Calculated properties

## bare (10-10)-oriented β-Si$_{3}$N$_{4}$ surface, surface N atom (bonded to 3 Si, and to B of the adsorbate; 0.4 Å above the adsorbate-free surface's top heavy atom) beside intact adsorbed BCl3, surface coverage 0.76 nm⁻²
r²SCAN ΔSCF on r²SCAN+rVV10 geometries results
remark: its lab check passed, but had no case like this; at best metastable, as a reacted form is lower; a bond of the surface opens
core-level N 1s binding energy (from the vacuum level of the adsorbate-free surface, calibrated to one measured line): 405.53 eV
core-level N 1s binding-energy shift (relative to the substrate's own line): 2.02 eV
initial-state part of the N 1s shift (relative to the substrate's own line): 2.03 eV
final-state (screening) part of the N 1s shift (relative to the substrate's own line): -0.01 eV

## F-terminated m-HfO$_{2}$(-111) (18.3 F nm⁻²), N atom (bonded to 2 C and Zr; one of 2 alike) of intact adsorbed ZrCp(NMe2)3, surface coverage 0.76 nm⁻²
PBEsol ΔSCF on r²SCAN+rVV10 geometries results
remark: its lab check passed, but had no case like this; the surface is metastable, as it has a lower form; partly dissociated, with a bond stretched by over 18%; a bond of the surface opens
core-level N 1s binding energy (from the vacuum level of the adsorbate-free surface, calibrated to one measured line): 404.46 eV

## clean AlN(10-10) surface, surface N atom (bonded to 2 Al, and to C of the adsorbate; 0.1 Å above the adsorbate-free surface's top heavy atom) beside intact adsorbed Mo(CO)6, surface coverage 1.08 nm⁻²
HSE06 ΔSCF on r²SCAN+rVV10 geometries results
remark: its lab check passed, but had no case like this; a bond of the surface opens
core-level N 1s binding energy (from the vacuum level of the adsorbate-free surface, calibrated to one measured line): 401.49 eV
core-level N 1s binding-energy shift (relative to the substrate's own line): 0.37 eV

## α-cristobalite SiO$_{2}$ (101) with a trimethylsiloxy grafting density of 2.4 nm⁻² and a surface OH density of 2.4 nm⁻², N atom (in a molecule with no bond to the surface; bonded to 2 C and Hf; one of 3 alike) of intact adsorbed HfCp(NMe2)3, surface coverage 0.61 nm⁻²
PBEsol ΔSCF on r²SCAN+rVV10 geometries results
remark: its lab check passed, but had no case like this; one of several forms of this termination
core-level N 1s binding energy (from the vacuum level of the adsorbate-free surface, calibrated to one measured line): 402.27 eV

## bare Si(100) p(2×2) surface with tilted dimers, N atom (bonded to H, C and Si, and to Si of the surface) of intact adsorbed SiH2(NHtBu)2, surface coverage 0.42 nm⁻²
PBEsol ΔSCF on r²SCAN+rVV10 geometries results
remark: its lab check passed, but had no case like this; at best metastable, as a reacted form is lower
core-level N 1s binding energy (from the vacuum level of the adsorbate-free surface, calibrated to one measured line): 404.66 eV

## clean (010) face of orthorhombic NiSi (Pnma, shortest axis b), N atom (in C8H24N4Ta; bonded to 2 C and Ta; one of 2 alike) of reacted Ta(NMe2)5 (split into C8H24N4Ta (on Ni and Si) and C2H6N (on Ni and Si)), surface coverage 0.44 nm⁻²
PBEsol ΔSCF on r²SCAN+rVV10 geometries results
remark: its lab check passed, but had no case like this; the thin slab distorts; the surface is metastable, as it has a lower form; other products may be lower; a charge-transfer final state, so the main line may lie higher
core-level N 1s binding energy (from the Fermi level, calibrated to one measured line): 398.68 eV

## TiN(111) with a full NH adlayer extending the nitrogen sublattice, surface N atom (bonded to H and 3 Ti, and to Zr of the adsorbate; 0.1 Å above the adsorbate-free surface's top heavy atom; one of 2 alike) beside the adsorbed product of the step N-H* + ZrCl4 → N-ZrCl3* + HCl, surface coverage 1.08 nm⁻²
PBEsol ΔSCF on r²SCAN+rVV10 geometries results
remark: its lab check passed, but had no case like this; an idealized termination; the product may have lower forms
core-level N 1s binding energy (from the Fermi level, calibrated to one measured line): 397.13 eV
core-level N 1s binding-energy shift (relative to the substrate's own line): -0.30 eV

## Al$_{2}$O$_{3}$ (amorphous, 7.2 surface OH per nm²), N atom (bonded to C and W) of intact adsorbed W(NtBu)2(NMe2)2, surface coverage 0.45 nm⁻²
PBEsol ΔSCF on r²SCAN+rVV10 geometries results
remark: its lab check passed, but had no case like this; one small patch, and a learned potential made the glass; the surface is metastable, as it has a lower form; at best metastable, as a reacted form is lower
core-level N 1s binding energy (from the vacuum level of the adsorbate-free surface, calibrated to one measured line): 402.93 eV

## OH-terminated m-ZrO$_{2}$(-111) (4.5 bridging OH nm⁻²), N atom (in C12H29N3Ta; bonded to 2 C and Ta; N-C 1.47 to 1.48 Å, N-Ta 2.03 Å) of the adsorbed product of the step O-H* + Ta(NtBu)(NEt2)3 → O-Ta(NtBu)(NEt2)2* + HNEt2, surface coverage 0.75 nm⁻²
HSE06 ΔSCF on r²SCAN+rVV10 geometries results
remark: its lab check passed, but had no case like this; the product may have lower forms
core-level N 1s binding energy (from the vacuum level of the adsorbate-free surface, calibrated to one measured line): 402.68 eV

## clean wz-ZnO(10-10) surface, N atom (in C2H6N; bonded to 2 C, and to 2 Zn of the surface) of the adsorbed product of the step ZrCp(NMe2)3 → Zr(C5H5)(NMe2)2* + NMe2*, surface coverage 0.75 nm⁻²
r²SCAN ΔSCF on r²SCAN+rVV10 geometries results
remark: its lab check passed, but had no case like this; the product may have lower forms
core-level N 1s binding energy (from the vacuum level of the adsorbate-free surface, calibrated to one measured line): 402.83 eV